Computed values

| Compound | Case | Theory | Remark | Result |
|---|---|---|---|---|
| a-La2O3 | reaction La-O + H2O → La-OH + H-O of one molecule with one La-O bond, at one 2.39 Å bond picked for a low product, with the attacked La bonded to 6 O, and the leaving O to 3 La at angles of 105° and 106° to the bond | r2SCAN+rVV10 | a learned potential made the glass | calculated gap of the cell at Γ (before the molecule comes) 3.77 eV |
| a-GeSe2 | reaction Se-Se + CH3OH → Se-OCH3 + H-Se of one molecule with one Se-Se bond, at one 2.31 Å bond picked for a low product, with the attacked Se bonded to 1 Se and 1 Ge, and the leaving Se to 1 Se and 1 Ge at an angle of 108° to the bond | PBE0-D3(BJ) on r2SCAN+rVV10 geometries | a learned potential made the glass | calculated gap of the cell at Γ (before the molecule comes) 2.25 eV; calculated gap of the cell at Γ (with the molecule beside it, before it reacts) 2.25 eV; calculated gap of the cell at Γ (in the product) 2.23 eV |
| a-WO3 | reaction W-O + H2 → W-H + H-O of one molecule with one W-O bond, at one 1.7 Å bond picked for a low product, with the attacked W bonded to 4 O, and the leaving O to 1 W | PBE0-D3(BJ) on r2SCAN+rVV10 geometries | a learned potential made the glass; its cells are open ones, with large voids | calculated gap of the cell at Γ (before the molecule comes) 4.42 eV; calculated gap of the cell at Γ (with the molecule beside it, before it reacts) 4.42 eV |
| a-InGaZnO4 | reaction Zn-O + CH3OH → Zn-OCH3 + H-O of one molecule with one Zn-O bond, at one 1.97 Å bond picked for a low transition state, with the attacked Zn bonded to 4 O, and the leaving O to 2 Zn and 2 In at angles of 84°, 113° and 166° to the bond | PBE0-D3(BJ) on r2SCAN+rVV10 geometries | a learned potential made the glass; the highest of 2 saddles; a higher saddle may lie on the way | calculated gap of the cell at Γ (at the transition state) 3.35 eV |